{"formula": "chlorine substituted for silicon at the coincidence interface between silicon-terminated CoSi2(111) and tantalum-terminated WC-structured TaN(0001)", "case": "areal solute density 1/0.86 nm⁻², commensurate 7:12 surface cells, θ = 10.9°, ε(TaN) = -2.2%, -2.2%", "xc": "DFT-PBEsol", "remark": "not checked against measurements; an idealized interface, with no sites tried inside the TaN", "solute binding energy at the most stable site relative to a substitutional site in bulk CoSi2, negative if bound [eV]": -1.01}